{"compound": "one Cl atom on free-standing graphene with a divacancy whose 4 rim atoms each carry one H", "system": "at the saddle point for passage through the sheet", "method": "RPBE-D3(0) on r2SCAN+rVV10 geometries", "net spin moment [μB]": 0.99}
{"compound": "N on O's site with added H near the interface of amorphous Al2O3 on amorphous InGa3Zn2O8", "system": "0.2 Å into the amorphous InGa3Zn2O8 from interface 1", "method": "HSE06", "remark": "one site in one model; the passivant doesn't stay bonded at the defect", "net spin moment (charge state +4) [μB]": 2, "largest Hirshfeld spin of one atom, on N (charge state +4) [μB]": 0.86}
{"compound": "one P atom on free-standing monolayer 1H-WS2 with one S vacancy in the upper face", "system": "at the transition state for passing through", "method": "HSE06-D3(BJ) on r2SCAN+rVV10 geometries", "remark": "bonds of the sheet break open; new bonds form within the sheet; a lower path may be missing", "net spin moment [μB]": 1, "calculated gap between the filled and empty levels at Γ (in a periodic sheet of 80 atoms) [eV]": 0.84}
{"compound": "V_O–H complex near the o-Hf0.5Zr0.5O2(100)/a-Al2O3 interface", "system": "within non-crystalline Al2O3, 0.0 Å from interface no. 1", "method": "HSE06", "remark": "one site in one model", "net spin moment (charge state +1) [μB]": 0.00, "length of the H atom's shortest bond, to Hf (charge state +1) [Å]": 1.990, "intrinsic atomic orbital (IAO) charge of the H atom (charge state +1) [e]": -0.29}
{"compound": "O vacancy with added 2 F near the interface of HfO2/SiO2 on Si(001) (model 2)", "system": "0.0 Å beneath the top (001) surface of Si in contact with SiO2, interface 1", "method": "HSE06", "remark": "one site in one model", "net spin moment (charge state +1) [μB]": 1, "largest Hirshfeld spin of one atom, on Si (charge state +1) [μB]": 0.49}
{"compound": "nitrogen dangling bond with three Ga neighbours plus an added H atom, near the interface of a HfO2 on GaN(0001) stack", "system": "in the GaN, 1.2 Å away from interface 2 with HfO2, nitrogen face (000-1)", "method": "HSE06", "remark": "one site in one model", "net spin moment (charge state 0) [μB]": 0.00}
{"compound": "interstitial F near the interface of amorphous Al2O3 on amorphous InGaZn4O7", "system": "3.7 Å into the amorphous Al2O3 from interface 1, bonded to 1 Al at charge +1, bonded to 2 Al at charge -1", "method": "HSE06", "remark": "one site in one model", "net spin moment (charge state -1) [μB]": 0.00, "length of the F atom's shortest bond, to Al (charge state -1) [Å]": 1.820, "intrinsic atomic orbital (IAO) charge of the F atom (charge state -1) [e]": -0.49}
{"compound": "an O vacancy with added H and F near the interface of SiO2 on Si0.75Ge0.25(001) strained to Si", "system": "0.3 Å into the Si0.75Ge0.25 from interface 1", "method": "HSE06", "remark": "one site in one model", "net spin moment (charge state 0) [μB]": 0.00}
{"compound": "one Cl atom on free-standing monolayer h-BN with a four-atom hole (one B and its three neighbours)", "system": "in its as-landed position", "method": "RPBE-D3(0) on r2SCAN+rVV10 geometries", "remark": "bonds of the sheet break open", "net spin moment [μB]": 1}
{"compound": "Al_Ga with added F near the a-HfO2/a-InGaZnO4 interface", "system": "within non-crystalline InGaZnO4, 2.9 Å from interface no. 1", "method": "HSE06", "remark": "one site in one model", "net spin moment (charge state +1) [μB]": 0.00}
{"compound": "an O vacancy near the interface of SiO2 on GaN(1-100)", "system": "1.5 Å into the amorphous SiO2 from interface 1, at a site bonded to 2 Si", "method": "HSE06", "remark": "one site in one model; the defect moves or rebonds away from this site", "net spin moment (charge state +2) [μB]": 0.00, "shortest distance across the vacancy, Si-Si (charge state +2) [Å]": 2.97}
{"compound": "W_Hf near the interface of monolayer WSe2 capped with amorphous HfO2", "system": "site in the amorphous HfO2 film, 2.7 Å off interface 1, CN = 7 (O)", "method": "HSE06+D3(BJ)", "remark": "one site in one model", "net spin moment (charge state +2) [μB]": 0.00, "length of the W atom's shortest bond, to O (charge state +2) [Å]": 1.785, "intrinsic atomic orbital (IAO) charge of the W atom (charge state +2) [e]": 2.04}
{"compound": "Si dangling bond back-bonded to three N atoms near the Si3N4/GaN(1-100) interface", "system": "within non-crystalline Si3N4, 5.0 Å from interface no. 2", "method": "HSE06", "remark": "one site in one model", "net spin moment (charge state 0) [μB]": 1, "length of the Si atom's shortest bond, to N (charge state 0) [Å]": 1.745, "intrinsic atomic orbital (IAO) charge of the Si atom (charge state 0) [e]": 1.04, "largest Hirshfeld spin of one atom, on Si (charge state 0) [μB]": 0.52}
{"compound": "Al on Ga's site with added H near the interface of amorphous Al2O3 on β-Ga2O3(-201)", "system": "2.3 Å into β-Ga2O3 from interface 1", "method": "HSE06", "remark": "one site in one model; its depth differs with its charge", "net spin moment (charge state +1) [μB]": 0.00}
{"compound": "N on O's site with added H near the interface of amorphous HfO2 on amorphous In2O3", "system": "5.5 Å into the amorphous In2O3 from interface 1", "method": "HSE06", "remark": "one site in one model; the passivant doesn't stay bonded at the defect", "net spin moment (charge state +4) [μB]": 0.00}
{"compound": "V_O with 2 added H near the m-HfO2(001)/a-SiO2 interface", "system": "defect depth 5.9 Å from interface 1, host m-HfO2", "method": "HSE06", "remark": "one site in one model; the passivant doesn't stay bonded at the defect", "net spin moment (charge state +4) [μB]": 0.00}